DFT results

r²SCAN run on C2Sc3Te2Y (P3m1) finished: number of 5p electrons per tellurium atom in filled states = 4.6, tellurium 5p band centre (filled states only, Fermi level at zero) = -3.31 eV
r2SCAN+rVV10 run on IK5O2Pd (P4/mmm) finished: Pd–O nearest-neighbor distance = 2.06 Å, K–O nearest-neighbor distance = 2.53 Å, K–I nearest-neighbor distance = 3.72 Å